Calculated properties

compound	symmetry	case	measured	functional	result
GdLuO3	Cm	-	-	DFT (r2SCAN)	density 9.23 g/cm³; energy above competing phases 25 meV/atom; cohesive energy 7.14 eV/atom
Rb₂AuI	Fm3̄m, #225	-	-	DFT (r2SCAN)	net magnetic moment 0.0 μB per atom
SrBiO₂Cl	Cmcm, #63	(010) surface plane	-	r2SCAN+rVV10	ionization potential 6.1 eV
Cu₂SnBr₆	C2, #5	-	-	hybrid DFT (HSE06)	calculated band gap 1.1 eV
tungsten trioxide	R3c, #161	-	WO3 (P21/c): formation enthalpy = -201.45 kcal/mol (298 K, yellow form)	r2SCAN+D4	formation energy -2.3 eV per atom
RaSr₂SeBr₄	I4/mcm, #140	-	-	r2SCAN+rVV10	formation energy -2.4 eV per atom
K₂PtAs₂	Cmcm, #63	-	-	optB86b-vdW	density 5.12 g/cm³; energy above competing phases 5 meV/atom
RbFeCrF₆	I4̄m2, #119	-	-	r2SCAN+U	density 3.94 g/cm³; energy above competing phases 36 meV/atom
Fe₂PdPt	P4/mmm, #123	-	-	DFT (r2SCAN)	volume 14 Å³ per atom
mercury(II) bromide iodide	Cm, #8	-	-	r2SCAN+D4	density 6.03 g/cm³; energy above competing phases 10 meV/atom
TlCrVCl6	C2/m	-	-	r2SCAN+U	net magnetic moment 0.0 μB per atom
BeCoO₂	I4̄2d, #122	-	-	r2SCAN+U	largest atomic moment 2.44 μB; magnetisation 0.00 T; lead of parallel spins over the best other order -75 meV per magnetic atom